Computed values

orthorhombic Au2Ga6Pd (Immm, orthorhombic) by DFT (r2SCAN) → absorption of a small sphere in water (400 to 700 nm) 12 μm²/μm³, absorption of a small sphere in water (700 to 1350 nm) 3.3 μm²/μm³
Cu3SeI (P1) by r²SCAN+rVV10 → mean electron mass 0.26 m_e